Computed values

Compound	Space group	Case	Functional	Density of states N(E) averaged over approximately EF ± 0.2 eV [states/eV per atom]
(001)-oriented TaVB3 surface	Cmcm	9.1 Å thick film	TM	0.301